Computed values

crystal; system; method; remark; seg. energy w.r.t. mid-film (negative means favorable) [eV per La]
substrate-free Hf0.5Zr0.5O2 film 6 cation layers thick, cut parallel to the (001) plane of the monoclinic P21/c crystal; Hf and Zr in alternate planes, 2×1 cell, bare, doped with 1 La for Hf and 1 F for O per 53 Å² cell, dopants in the second cation layer at the face with the lower vacuum level before doping; one-shot HSE06 on r²SCAN+rVV10 orbitals and geometries; the same calculation in r2SCAN+rVV10 missed its lab check; -0.413